Compound; Case; Functional; Remark; E_vac(with adsorbate) − E_vac(without adsorbate) [eV]
dried a-SiO2 with strained, exposed Si atoms and 1.4 free OH groups per nm²; reacted H2O (split into OH (on Si) and H (on O)), coverage 0.69 × 10¹⁴ cm⁻²; r2SCAN on r2SCAN+rVV10 geometries; "one small patch, and a learned potential made the glass; the surface is metastable, as it has a lower form; other products may be lower"; 0.03
hydroxylated α-Al2O3(0001) (15.3 bridging OH/nm²); adsorbed product of the step O-H* + GaMe3 → O-GaMe2* + CH4, coverage 0.73 × 10¹⁴ cm⁻²; r2SCAN on r2SCAN+rVV10 geometries; the product may have lower forms; 0.31